* amorphous In-Ga-O with In:Ga = 2:1, Ga atom (neighbours O at 1.82, 1.85 and 1.86 Å; H at 1.57 Å; nearest metal Ga at 3.14 Å; 1.57 Å from the defect) at an O vacancy holding one H (charge -1; as H on metal; the missing O was bonded to 1 In and 2 Ga; nearest metals In at 1.7 Å, Ga at 1.9 Å, Ga at 2.4 Å, In at 3.2 Å and Ga at 3.4 Å): r2SCAN (remark: such values missed their lab check; a learned potential made the glass; it may ionize in a larger cell; metals trap two of the electrons, and in HSE06 such forms are almost never as stable as charge +1) C_Q (e²qQ/h) of ⁷¹Ga 8.0 MHz, electric field gradient asymmetry parameter 0.42
* amorphous In-Ga-Zn-O (In:Ga:Zn = 3:2:1), Ga atom (bonded to 5 O; 3.99 Å from the defect) at interstitial H (charge -1; as a hydroxyl; nearest metals Ga at 2.5 Å, In at 2.7 Å, In at 2.9 Å, In at 2.9 Å and In at 3.0 Å): HSE06 on r2SCAN geometries (remark: such values missed their lab check; a learned potential made the glass; it may ionize in a larger cell; metals trap two of the electrons, and in HSE06 such forms are almost never as stable as charge +1; includes a lasting rearrangement of the glass) C_Q (e²qQ/h) of ⁷¹Ga 18.1 MHz
* amorphous Ga-Zn-O with Ga:Zn = 2:1, Ga atom (bonded to 4 O at 1.85 to 1.91 Å), non-defective cell, melt-quench realization 7: HSE06 on r2SCAN geometries (remark: such values missed their lab check; a learned potential made the glass) C_Q (e²qQ/h) of ⁷¹Ga -13.8 MHz
* amorphous Ga-Zn oxide (Ga:Zn = 5:1), Ga atom (bonded to 5 O at 1.87 to 2.00 Å), defect-free, quenched sample 4: r2SCAN (remark: such values missed their lab check; a learned potential made the glass; the sign means little, as η is near 1) C_Q (e²qQ/h) of ⁷¹Ga 7.5 MHz, electric field gradient asymmetry parameter 0.98
* amorphous In-Ga-O with In:Ga = 1:5, Ga atom (bonded to 5 O; to 4 O without the defect; 3.23 Å from the defect) at an O vacancy (charge +2; the missing O was bonded to 2 In and 2 Ga; nearest metals Ga at 1.7 Å, Ga at 2.2 Å, In at 2.5 Å, In at 2.9 Å and Ga at 3.1 Å): HSE06 on r2SCAN geometries (remark: such values missed their lab check; a learned potential made the glass; includes a lasting rearrangement of the glass; the sign means little, as η is near 1) C_Q (e²qQ/h) of ⁷¹Ga 10.8 MHz
* amorphous In-Ga-Zn oxide (In:Ga:Zn = 1:4:1), Ga atom (bonded to 4 O at 1.83 to 1.88 Å), defect-free, quenched sample 8: r2SCAN (remark: such values missed their lab check; a learned potential made the glass) C_Q (e²qQ/h) of ⁷¹Ga -16.5 MHz, electric field gradient asymmetry parameter 0.28
* non-crystalline Ga2O3, Ga atom (bonded to 5 O; 3.73 Å from the defect) at an O vacancy holding one H (charge +1; as H on metal; the missing O was bonded to 3 Ga; nearest metals Ga at 1.7 Å, Ga at 1.9 Å, Ga at 2.3 Å, Ga at 3.0 Å and Ga at 3.7 Å): HSE06 on r2SCAN geometries (remark: such values missed their lab check; a learned potential made the glass) C_Q (e²qQ/h) of ⁷¹Ga 18.5 MHz
* amorphous In-Ga-O with In:Ga = 1:2, Ga atom (bonded to 5 O; 3.12 Å from the defect) at interstitial H (charge -1; as H on metal; nearest metals Ga at 1.7 Å, In at 2.1 Å, Ga at 2.5 Å, Ga at 3.1 Å and Ga at 3.4 Å): HSE06 on r2SCAN geometries (remark: such values missed their lab check; a learned potential made the glass; usually not the lowest form at this charge) C_Q (e²qQ/h) of ⁷¹Ga 15.9 MHz